Computed values

At the PBEsol level, ScInO3 in R32 shows a conduction-band effective mass of 0.35 mₑ.
According to PBEsol, ZrSiC$_{2}$ in P6$_{3}$mc (under biaxial strain of +2.4% in the (0001) plane) has a conduction-band effective mass of 0.51 mₑ.
At the WC level, cubic BaCl2 in Fm-3m (+1% uniaxial strain along [001]) (remark: doubtful) shows a conduction-band effective mass of 0.94 mₑ.
At the PBE level, half-Heusler ScNiSb in F$\bar{4}$3m (remark: doubtful: the gap is so narrow that the bands may be inverted) shows a conduction-band effective mass of 0.82 mₑ.
According to PBE, MgZn$_{2}$O$_{3}$ in Imm2 (under 5 GPa) has a conduction-band effective mass of 0.24 mₑ.
At the PBE level, La$_{2}$PbZrO$_{6}$ in R32 shows a conduction-band effective mass of 1.77 mₑ.
At the GLLB-SC level, H$_{2}$O in P4$_{2}$nm (+1.2% [001] uniaxial strain) shows a conduction-band effective mass of 0.51 mₑ.
At the vdW-DF2 level, Mg$_{2}$Zn$_{3}$O$_{5}$ in R3m (under 4 GPa) shows a conduction-band effective mass of 0.24 mₑ.
According to r2SCAN+rVV10, YOCl in Cmme (cell parameters taken from NdOCl) (remark: doubtful) has a conduction-band effective mass of 1.00 mₑ.
At the r2SCAN level, elpasolite Na$_{2}$LiAlH$_{6}$ (+2% [110] uniaxial strain) shows a conduction-band effective mass of 0.53 mₑ.
According to r2SCAN, Li2SbNbO6 in R-3 has a conduction-band effective mass of 0.76 mₑ.
According to optB88-vdW, Al$_{3}$B$_{5}$N$_{8}$ in Cm (+2% [100] uniaxial strain) has a conduction-band effective mass of 0.42 mₑ.
According to PBEsol, Y3CdAlS7 in P63 has a conduction-band effective mass of 0.55 mₑ.
According to WC, Rb2K3Cl5 in C2/m (+2.4% biaxial strain in the (010) plane, other dimensions held) has a conduction-band effective mass of 0.39 mₑ.
At the PBEsol level, ZnLa2O4 in I4/mmm (+1.12% shear strain between [110] and [001]) shows a conduction-band effective mass of 0.57 mₑ.
At the PBEsol level, Ga$_{2}$Al$_{3}$P$_{4}$As in R3m (cell parameters taken from In$_{2}$Al$_{3}$P$_{4}$As) shows a conduction-band effective mass of 0.11 mₑ.
According to rev-vdW-DF2, Sn$_{3}$SSe$_{5}$ in P3m1 has a conduction-band effective mass of 0.28 mₑ.
According to PBEsol, In$_{4}$Si$_{3}$O$_{12}$ in I$\bar{4}$3d has a conduction-band effective mass of 0.28 mₑ.
Experimentally, unstrained SiC (phase not stated) has an electron mass of 0.6 m_e. At the GFN1-xTB (tight binding) level, 21R-SiC in R3m (shear strain of +6.75% between the [11$\bar{2}$0] and [1$\bar{1}$00] directions) shows a conduction-band effective mass of 0.57 mₑ.
At the r2SCAN level, In2GaAlO6 in Cm (-3% uniaxial strain along [010]) shows a conduction-band effective mass of 0.25 mₑ.
According to PBEsol, ScAlO$_{3}$ perovskite (uniaxially strained by +3% along [001], zero transverse strain) (remark: doubtful: the differences between the cells may be largely numerical noise or rounding) has a conduction-band effective mass of 2.67 mₑ.
At the PBE level, AuInO$_{3}$ in C2/c shows a conduction-band effective mass of 1.03 mₑ.
At the PBE+U level, K$_{2}$CuSb in Cmcm shows a conduction-band effective mass of 0.21 mₑ.
According to GLLB-SC, rock-salt LiCl has a conduction-band effective mass of 0.49 mₑ.
At the PBE level, Ge$_{2}$N$_{2}$O in Imm2 (-1.5% [010] uniaxial strain) shows a conduction-band effective mass of 0.33 mₑ.
At the PBEsol level, LiAuRe$_{2}$O$_{8}$ in I$\bar{4}$ shows a conduction-band effective mass of 0.72 mₑ.
At the PBE level, Sc$_{3}$In$_{2}$GaN$_{6}$ in C2/m shows a conduction-band effective mass of 0.24 mₑ.
In experiments on unstrained Bi2Te3 (tetradymite, R-3m), the electron mass is 0.58 m_e (density-of-states). According to PBE+D3(BJ), Bi$_{2}$Te$_{3}$ in R$\bar{3}$m (+2% biaxial (0001) strain at constant perpendicular cell length) (remark: doubtful: the gap is so narrow that the bands may be inverted) has a conduction-band effective mass of 0.09 mₑ.
At the PBEsol level, MgIn2HfO6 in P-3m1 (+2.25% uniaxial strain along [11-20]) shows a conduction-band effective mass of 0.30 mₑ.
At the PW91 level, HgBe$_{2}$S$_{2}$Se in Imm2 (remark: doubtful) shows a conduction-band effective mass of 0.48 mₑ.
As measured, SiO2 (amorphous) has an electron mass of 0.5 m_e (film, tunnelling effective mass, thermally grown thin oxide, Fowler-Nordheim tunnelling). At the PBE level, orthorhombic tridymite (SiO2) in C2221 (-2% biaxial strain in the (001) plane) shows a conduction-band effective mass of 0.54 mₑ.
According to BLYP, MgZnO$_{2}$ in Cm (+4.5% [010] uniaxial strain) has a conduction-band effective mass of 0.27 mₑ.